Benchmark for hexagonal Laves phase Mn2Co3Ge (P63/mmc)

### Lattice constant c
| source | value | notes |
|---|---|---|
| r²SCAN | 7.793 Å | calculated |
| GGA-PBE | 7.655 Å | calculated |
| measured | 7.739 Å | λ1, MgZn2 type |

### Lattice constant a
| source | value | notes |
|---|---|---|
| r²SCAN | 4.769 Å | calculated |
| GGA-PBE | 4.788 Å | calculated |
| measured | 4.803 Å | λ1, MgZn2 type |